With r2SCAN meta-GGA, we obtain for sodium zinc arsenide (NaZnAs) in P-6m2, hexagonal a V/N of 22.6 A^3/atom.
Calculations on strontium manganese nitride (SrMnN₂) in I-42d, tetragonal with r2SCAN meta-GGA yield a mass density of 5.01 g/cm3, an energy above the convex hull of competing phases of 134 meV/atom, an energy of cohesion of 4.36 eV atom⁻¹ and an electronic density of states at the Fermi level N(EF) of 0.16 per eV per atom.
Calculations on potassium tetrathiovanadate (K₃VS₄) in Cmc2₁, orthorhombic with r2SCAN+rVV10 (remark: the crystal is unstable) yield an energy change ΔE on losing sulfur as a solid of 1.25 eV per S atom.
Calculations on CCs₃NiO₅ in P-1, triclinic with r2SCAN+U yield a mass density of 4.14 g/cm3 and an energy above the convex hull of competing phases of 24 meV/atom.